Simulation summary

compound  space group  case  functional  remark  result
Cl on O's site in amorphous InGaZnO4 (cooled at 270 K/ps)  -  at an O site originally bonded to Zn at 1.89 Å, Zn at 1.95 Å, Zn at 2.10 Å, In at 2.17 Å  HISS  a learned potential made the glass; not checked against measurements; one site in one model; includes a lasting rearrangement of the glass  Fermi level, counted upwards from the conduction band minimum, at which the ion takes two electrons and parts into a neutral O vacancy and a distant ion (charge +1) 0.67 eV
1T-PtSe2-monolayer-supported Au6 cluster  -  lowest total energy among the structures sampled, no cluster-surface reaction  rev-vdW-DF2  the same calculation in r2SCAN+rVV10 missed its lab check; the flat form isn't level  binding energy per atom against isolated adatoms (positive if bound) 0.89 eV; energy to detach one atom as an isolated adatom 1.39 eV; energy per atom relative to the bulk metal 1.01 eV; binding energy per atom against free atoms (positive if bound) 2.36 eV; energy to split into adsorbed clusters of 4 and 2 atoms 1.73 eV; energy to split into adsorbed clusters of 3 and 3 atoms 1.67 eV
clean Si(001)-(2×1) surface with As as the topmost atomic layer  -  reaction Pb (adatom) + As (top layer) → Pb (top layer) + As (adatom) (incorporation of an adatom), slab model with a 2.36 nm² lateral cell  rev-vdW-DF2//r2SCAN+rVV10  not checked against measurements  incorporation energy (negative if favourable) 1.11 eV
monoclinic ZrO2  -  substitutional molybdenum on the zirconium site (Mo_Zr), charge 0, spin 1, about C1 symmetry, nucleus: Zr with 7 O at 2.05 to 2.28 Å, 3.43 Å from the atom with the most spin  PBEsol on HSE06 geometries  hardly checked against measurements for such a metal; the isotropic part lacks core polarization  axial ⁹¹Zr hyperfine coupling b (A∥ = a + 2b) -0.51 MHz
O vacancy near the interface of SiO2 on Si0.25Ge0.75(001) at its own lattice constant  -  1.4 Å into the amorphous SiO2 from interface 1, total charge 0, reaction: Si-Si + H2 → Si-H + H-Si  HISS  one path at one site in one model; the reactants have a lower arrangement; not checked against measurements  forward barrier 2.80 eV
wurtzite AlN  P63mc  Y on Al's site next to a vacancy of Al, charge -1, spin 1, about Cs symmetry, nucleus: N with 3 Al at 1.86 to 1.88 Å, with the most spin, mean of 2 alike  hybrid DFT (HSE06)  -  principal ¹⁴N hyperfine value (smallest in size) -1.89 MHz; principal ¹⁴N hyperfine value (middle in size) -2.08 MHz; principal ¹⁴N hyperfine value (largest in size) 50.8 MHz; core-polarization part of the isotropic ¹⁴N hyperfine coupling -17.5 MHz
indium gallium oxide (amorphous, 3 In per 1 Ga)  -  In atom (bonded to 5 O; 3.95 Å from the defect) at an O vacancy (charge +2; the missing O was bonded to 3 In; nearest metals In at 2.2 Å, In at 2.3 Å, In at 2.4 Å, Ga at 3.6 Å and Ga at 3.8 Å)  DFT (r2SCAN)  not checked against measurements; a learned potential made the glass; includes a lasting rearrangement of the glass; without the cell's charged background, about 0.2 eV higher per unit of positive charge; with the core hole its sign may differ  initial-state In 1s binding-energy shift (relative to its element's mean in the defect-free film) -0.03 eV; initial-state In 1s binding-energy shift (relative to the same atom without the defect) 0.34 eV
octafluorocyclobutane adsorbed on bare GaAs(110)  -  molecular adsorption, coverage 0.74 nm⁻²  RPBE-D3//r2SCAN+rVV10  the same calculation in r2SCAN+rVV10 missed its lab check  adsorption energy (negative if bound) -0.19 eV
ClF3 adsorbed on the clean m-HfO2(001) surface  -  coverage 0.95 per nm², reacted: split into FCl (on O) and 2 × F (on Hf), 2 Cl-F bonds opened  r2SCAN+rVV10  the surface is metastable, as it has a lower form  shortest bond from adsorbate F to surface Hf 2.05 Å; shortest bond from adsorbate Cl to surface O 1.55 Å
interstitial hydrogen in amorphous tin zinc oxide (Sn:Zn = 1:1)  -  simulation cell of 155 atoms, sample ID 3  HSE06 + transition-state theory with r2SCAN prefactors  a learned potential made the glass; the activation energy is too high, to judge by measurements on In-Ga-Zn oxides  log10 of the defect's diffusivity in cm²/s (charge +1, at 100 °C) -16.0; log10 of the defect's diffusivity in cm²/s (charge +1, at 200 °C) -13.0; log10 of the defect's diffusivity in cm²/s (charge +1, at 300 °C) -11.2; log10 of the defect's diffusivity in cm²/s (charge +1, at 400 °C) -9.9
Cu9Mg2Y  P6_3/mmc, no. 194  crystal structure from r2SCAN  HSE06 + Boltzmann transport with a constant mean free path  the same calculation in r2SCAN missed its lab check; so anisotropic that a polycrystal's value can lie far from the mean  ordinary weak-field Hall coefficient at 295 K (negative if electron-like) (field along a) 1.19 ×10⁻¹⁰ m³/C; ordinary weak-field Hall coefficient at 295 K (negative if electron-like) (field along c) 0.329 ×10⁻¹⁰ m³/C; ordinary weak-field Hall coefficient at 295 K (negative if electron-like) (averaged over directions) 0.900 ×10⁻¹⁰ m³/C
ZnTe  F-43m, no. 216  substitutional arsenic on the tellurium site (As_Te), N_defect = 1e20 cm^-3, charge state -1, free-carrier scattering omitted  r2SCAN + T-matrix and Boltzmann transport  this method missed its lab check on dopants that give free carriers; the defect's scattering is probably a little low  mean phonon-defect scattering rate (0.5 THz) 0.024 ns⁻¹; mean phonon-defect scattering rate (1 THz) 0.56 ns⁻¹; mean phonon-defect scattering rate (1.5 THz) 6.6 ns⁻¹; mean phonon-defect scattering rate (2 THz) 23 ns⁻¹
wurtzite ZnO  P6_3mc, no. 186  pair made of substitutional sodium on the zinc site and substitutional nitrogen on the oxygen site (Na_Zn–N_O), charge +4, C1 symmetry, local vibrational mode: the highest of 5 found about its light atoms, mainly a stretch of O-N  DFT (r2SCAN)  further local modes may be missing  share of the mode's kinetic energy (on the defect's N) 0.56; share of the mode's kinetic energy (on an O 1.25 Å from the defect's N) 0.40; share of the mode's kinetic energy (on an O 1.27 Å from the defect's N) 0.04; angle of the motion from the c axis (for the defect's N) 85 degrees
gas-phase loss of an Cl atom from TiCl4(thf), giving TiCl3(thf)  -  thf: tetrahydrofuran  B2GP-PLYP-D3(BJ)//ωB97X-D3(BJ)  not checked against measurements  bond dissociation energy at 0 K 3.25 eV
Hf(NEtMe)4 adsorbed on bare TiN(111), ending in Ti  -  coverage 0.68 per nm², intact  vdW-DF2  the same calculation in r2SCAN+rVV10 missed its lab check; at best metastable, as a reacted form is lower in r2SCAN+rVV10  adsorption energy (negative if bound) -1.56 eV
ZnEt2 adsorbed on Ge(111), with one Cl on each top Ge atom  -  coverage 0.80 per nm², intact  ωB97M-V//r2SCAN+rVV10  not checked against measurements; at best metastable, as a reacted form is lower in r2SCAN+rVV10  adsorption energy (negative if bound) -0.41 eV
amorphous In-Ga-Zn-O (In:Ga:Zn = 10:1:1)  -  O atom (bonded to 3 In; 3.26 Å from the defect) at an O vacancy (charge +2; the missing O was bonded to 4 In; nearest metals In at 2.3 Å, In at 2.5 Å, In at 2.5 Å, In at 3.1 Å and In at 3.6 Å)  LAK on r2SCAN geometries  such values missed their lab check; a learned potential made the glass  quadrupole coupling C_Q of ¹⁷O 4.79 MHz
hydroxylated rutile SnO2(110), 4.7 OH_t and 4.7 OH_b per nm²  -  Ga atom (in CH4GaO; bonded to O and C, and to 2 O of the surface) of the adsorbed product of the step O-GaMe2* + H2O → O-GaMe(OH)* + CH4 (earlier: GaMe3 binds at O-H and loses Me as CH4), θ = 0.78 nm⁻²  HSE06 ΔSCF on r2SCAN+rVV10 geometries  its lab check passed, but had no case like this; its calibration, in a metal, may not carry over; the product may have lower forms  core-level Ga 2p3/2 binding energy (from the vacuum level of the adsorbate-free surface, calibrated to one measured line) 1122.97 eV
Si  Fd-3m  interstitial Ga at the perfect 60° dislocation, Burgers vector 1/2⟨110⟩, line along ⟨110⟩, glide plane (111), core structure: glide set, with a 5/7 ring and its core atoms paired along the line, one defect per 15.4 Å of line  HSE06 on r2SCAN geometries  not checked against measurements  most stable charge state (at the core, Fermi level at mid-gap) 1 e; most stable charge state (in the bulk, Fermi level at mid-gap) 1 e
gas-phase abstraction Ti(N(CH3)2)2Cl2 + NH2 → Ti(CH3NCH2)(N(CH3)2)Cl2 + NH3  -  -  PW6B95-D3(BJ)//ωB97X-D3(BJ)  the same calculation in ωB97M-V missed its lab check on transition metals' reaction enthalpies  reaction enthalpy at 298 K -127.6 kJ/mol
Si30B8O72 model of borosilicate glass with four B for every 15 Si  -  reaction Si-O + NH3 → Si-NH2 + H-O of one molecule with one Si-O bond, lowest obtained in a survey of bonds of the same type  r2SCAN+rVV10  this method missed its lab check on reaction energies; the glass is a bond-switching model  reaction energy (from the free gas and the empty glass, negative if favourable) -0.35 eV
aqueous [Ba(C4H4O6)(OH)(H2O)5]⁻  -  dodecahedral, singlet, ligand bound by 2 carboxyl O, protonated at alcohol O ×2; ligand, in any protonation state: L-tartrate  ωB97M-V/SMD//B3LYP-D4 with 12 explicit outer waters  -  total intrinsic atomic orbital charge on the outer waters -0.30 e
(101) surface of α-cristobalite SiO2 bearing 2.4 trimethylsiloxy and 2.4 OH groups per square nanometer  -  Mo atom (bonded to 5 Cl, and to O of the surface) of intact adsorbed MoCl5, θ = 0.61 nm⁻²  HSE06 ΔSCF on r2SCAN+rVV10 geometries  its lab check passed, but had no case like this; one of several forms of this termination; its calibration, in a metal, may not carry over; less sure, as electrons probably drifted into a level that the hole pulls down; about the mean of a spin-split line; functionals disagree widely; less sure for a transition metal in a compound  core-level Mo 3d5/2 binding energy (from the vacuum level of the adsorbate-free surface, calibrated to one measured line) 238.05 eV
orthorhombic antipolar ZrO2 (space group No. 61, Pbca) containing barium on 6.25% and niobium on 12.5% of its cation sites  -  zero pressure, one Zr26Nb4Ba2O64 SQS  DFT (PBEsol)  not checked against measurements  calculated band gap (counting any defect levels) 2.46 eV